Sc6AlGaSi4 (space group C2/m) / PET-OMat-S (machine-learned potential) / atomic volume: 18.9 A^3/atom
monoclinic Ti₃Ge₅As (space group C2) / DFT (LDA) / atomic volume: 15.2 A^3/atom
SrLa2SnO6 (space group R3) / DFT (r2SCAN) / atomic volume: 15.7 A^3/atom
chalcopyrite zinc tin nitride, uniaxially strained by +1% along [001] / DFT-PBEsol / atomic volume: 13.4 A^3/atom